Calculations on interstitial O at the asymmetric 35.4° grain boundary (1 -4 1)/(-11 -4 5) (Σ27) in bcc Mo (site ranked 36 of 87 from the most stable by a learned potential, 0.79 solute atoms per nm²) with r²SCAN + Landauer transport (remark: this method missed its lab check on pure metals' clean boundaries) yield a specific resistance added to the clean boundary's of 0.051 fΩ m², a specific resistance of 0.996 fΩ m², a mean electron reflection probability (incident from the (1 -4 1) grain) of 55.2 %, a mean electron reflection probability (incident from the (-11 -4 5) grain) of 54.5 % and a Landauer conductance per area of 0.5507 ×10¹⁵ S/m².